First-principles data

When substitutional Al on the Si site in Si4Ge3C (No. 215) (6.25% Al-doped) is calculated with rSCAN, the D(E) averaged from about 0.4 eV below to about 0.4 eV above EF is 0.142 states/eV per atom.

We ran MACE-MPA-0 (machine-learned potential) on Al2InGaO6 (No. 146) and found that its E_f is -2.5 eV atom⁻¹.

When In2Ga2AlP5 (No. 8) is calculated with PET-OMat-S (machine-learned potential), the softest optical mode frequency at q = 0 (negative if unstable) is 61.75 cm-1.

When a two-dimensional (2D) nanosheet of ordered MoSe1.5Te0.5 is calculated with DFT (PBEsol), the electron effective mass m* is 0.63 m₀.

We ran DFT (PBEsol) on Pt2Pd3 (No. 71) and found that its D(E) averaged from about 0.2 eV below to about 0.2 eV above EF is 2.001 states/eV per atom.

We ran DFT (PBEsol) on a (0 1 0) slab of Cd2Zn2Se3Te (No. 8) (film thickness 6.3 Å) and found that its electron affinity χ is 3.8 eV.

We ran DFT (PBEsol) on S substituting for P (site 2 of 3) in Nb4AsP3 (Cc) (1 in 12) (remark: doubtful: it includes the strain energy of another functional's geometry) and found that its ΔE_sub is -0.3 eV.

When a (1 0 0) slab of HfSnO4 (No. 65) (film thickness 6.7 Å) is calculated with DFT (LDA), the calculated band-gap energy is 1.9 eV.

We ran DFT (PBE) on MnFePdNi5 (No. 123) and found that its D(E) averaged from about 0.4 eV below to about 0.4 eV above EF is 0.743 states/eV per atom, its spin polarization near EF is -27.49 % and its highest spin magnetic moment among all atomic sites is 3.422 Bohr magnetons.

When Na6B2Se5S (P1) is calculated with DFT (r2SCAN), the energy of mixing ΔE_mix (reference states: Na3BS3 and Na3BSe3, both in space group C2/c) is 0.573 meV/atom.

When ScInGa2O6 (No. 146) is calculated with DFT (PBEsol), the E_f is -2.3 eV atom⁻¹.

We ran DFT (r2SCAN) on the (11-20) surface of Si5CGe4 (R3m) (7.5 Å film) (remark: doubtful: it includes the strain energy of another functional's geometry) and found that its surface energy per unit area is 1.0 J m⁻².